compound  system  theory  remark  ΔE_seg (reference: same defect in bulk Al₂O₃, negative = segregation favored) [eV]
diffusion of the O self-interstitial along the (01-12) twin boundary in corundum Al2O3  charge 0  DFT-HSE06  the same calculation in r2SCAN missed its lab check  -0.81